PBEsol predicts that Ta₂WMn (110) (No. 123) (11.0 Å film) has an average distance from each atom to its closest neighbor of 2.626 Å, a separation of the film's two opposite outermost atomic planes of 8.843 Å and a shortest interatomic distance of 2.498 Å.
HSE06+D3 predicts that a two-dimensional (2D) nanosheet of BiSb₂GaTe₆ (No. 8) (3 layers) has an average distance from each atom to its closest neighbor of 2.820 Å, a thickness between the outermost atoms of 29.05 Å and an average layer spacing d_avg of 10.61 Å.
r²SCAN predicts that Co₂PdNi₄ (112̄0) (No. 166) (5.0 Å film) has an average distance from each atom to its closest neighbor of 2.392 Å, a separation of the film's two opposite outermost atomic planes of 4.307 Å and a shortest interatomic distance of 2.350 Å.
r²SCAN predicts that YAu₃Ga₂ (100) (No. 12) (22.9 Å film) has an average distance from each atom to its closest neighbor of 2.655 Å, a separation of the film's two opposite outermost atomic planes of 22.06 Å and a shortest interatomic distance of 2.523 Å.
PBEsol predicts that PrMnGe (100) (No. 129) (4.0 Å film) has an average distance from each atom to its closest neighbor of 2.613 Å, a separation of the film's two opposite outermost atomic planes of 2.207 Å and a shortest interatomic distance of 2.442 Å.
r²SCAN predicts that TaNi₂Ga (110) (No. 225) (8.4 Å film) has an average distance from each atom to its closest neighbor of 2.480 Å, a separation of the film's two opposite outermost atomic planes of 6.376 Å and a shortest interatomic distance of 2.457 Å.
rVV10 gives a two-dimensional (2D) nanosheet of SbSeO (No. 5) (4 layers) an average distance from each atom to its closest neighbor of 2.164 Å, a thickness between the outermost atoms of 14.73 Å and an average layer spacing d_avg of 4.279 Å.
HSE06 gives Ca₂CoTeO₆ (010) (No. 14) (11.2 Å film) an average distance from each atom to its closest neighbor of 1.951 Å, a separation of the film's two opposite outermost atomic planes of 10.32 Å and a shortest interatomic distance of 1.727 Å.
PBEsol predicts that a (110) film of MgZrPd2 (about 9 Å thick, with Sn for the outermost Mg) has an average distance from each atom to its closest neighbor of 2.751 Å, a thickness between the outermost atoms of 6.865 Å and a shortest interatomic distance between a substituted site and the remainder of the film of 2.856 Å.
r²SCAN gives VIr₂Zn (110) (No. 123) (9.9 Å film) an average distance from each atom to its closest neighbor of 2.537 Å, a separation of the film's two opposite outermost atomic planes of 8.373 Å and a shortest interatomic distance of 2.430 Å.
r²SCAN gives the (11-20) surface of KPtF6 (R-3) (11.2 Å film) an average distance from each atom to its closest neighbor of 2.015 Å, a separation of the film's two opposite outermost atomic planes of 10.42 Å and a shortest interatomic distance of 1.897 Å.
HSE06 predicts that ordered Mg₀.₄Zn₀.₆S₀.₄Te₀.₆ (112̄0) (No. 160) (4.2 Å film) has an average distance from each atom to its closest neighbor of 2.420 Å, a separation of the film's two opposite outermost atomic planes of 3.138 Å and a shortest interatomic distance of 2.256 Å.
r²SCAN+D3(BJ) predicts that a two-dimensional (2D) nanosheet of ZrTe₃ (zirconium tritelluride) (No. 11) (3 layers) has an average distance from each atom to its closest neighbor of 2.888 Å, a thickness between the outermost atoms of 26.98 Å and an average layer spacing d_avg of 10.10 Å.
r²SCAN gives Pb₄CdS₃Se₂ (100) (No. 107) (8.4 Å film) an average distance from each atom to its closest neighbor of 2.731 Å, a separation of the film's two opposite outermost atomic planes of 7.786 Å and a shortest interatomic distance of 2.514 Å.
PBEsol gives Pt₃Ni₂Al (010) (No. 65) (11.6 Å film) an average distance from each atom to its closest neighbor of 2.573 Å, a separation of the film's two opposite outermost atomic planes of 9.623 Å and a shortest interatomic distance of 2.551 Å.
r²SCAN predicts that PtCuAl₄ (100) (No. 12) (20.2 Å film) has an average distance from each atom to its closest neighbor of 2.488 Å, a separation of the film's two opposite outermost atomic planes of 18.05 Å and a shortest interatomic distance of 2.439 Å.